YRu2P2 [I4/mmm]; phonons alone in r2SCAN, at 300 K; mean free path of electrons at 300 K in r2SCAN: 8.7 nm